1. Nb3B4 in #71: DFT-r2SCAN (remark: not checked against measurements) Nb p-orbital share of the PDOS at EF 1 %, percentage Nb d character of the projected density of states at the Fermi level 84 %, B s-state weight in the summed PDOS at EF 1 %, B p-orbital share of the PDOS at EF 14 %
2. LaCu2Si2 in I4/mmm: DFT-r2SCAN (remark: not checked against measurements) Si s-state weight in the summed PDOS at EF 3 %, Si p-orbital share of the PDOS at EF 39 %, percentage Si d character of the projected density of states at the Fermi level 1 %